Computed values

[r2SCAN, for its lowest face] monoclinic Li4AlSbO6 (C2): surface energy = 1.00 J m-2, E_vac − E_VBM for this surface = 4.65 eV
[r2SCAN, for its lowest face] tetragonal BaMnCuAs2 (I-4m2): surface energy = 0.59 J m-2, electron work function = 3.67 eV
[r2SCAN, for its lowest face] rock salt tantalum monocarbide: surface energy = 1.68 J m-2, electron work function = 3.59 eV; vs experiment: work function = 3.7 eV (vacuum work function)
[r2SCAN, for its lowest face] tetragonal TmCoSi (P4/nmm): surface energy = 0.85 J m-2, electron work function = 3.02 eV